DFT results

Compound; Symmetry; Case; Method; Remark; Result
ZrTi3O8; Cmmm; -; GFN1-xTB (tight binding); doubtful; m_e* 1.58 m₀
orthorhombic BaCuF4; No. 36; ε_biax = +3% in the (001) plane; PBE+D3(BJ); -; calculated VBM–CBM gap 0.74 eV
orthorhombic HFeSe2; No. 58; ε_biax = +2% in the (001) plane; PW91; -; D(E) averaged from about 0.2 eV below to about 0.2 eV above E_F 0.533 states/eV per atom
InSbSeTe2; -; isolated sheet, +3% equibiaxial in-plane strain; HSE06@PBE; doubtful; electron affinity (EA) 4.92 eV
orthorhombic AlB3N2Sb2; No. 25; -; WC; -; D(E) averaged from about 0.2 eV below to about 0.2 eV above E_F 0.110 states/eV per atom
FeB-type HfSi; Pnma; -; SCAN; -; calculated VBM–CBM gap 0.00 eV
PbS; -; isolated sheet, lattice parameters set to SnS values; PBE; -; calculated direct gap E_g,dir 1.525 eV
YAl3; Pm-3m; on the lattice of YPt3; SevenNet-0 (machine-learned potential); -; bulk modulus B 120 GPa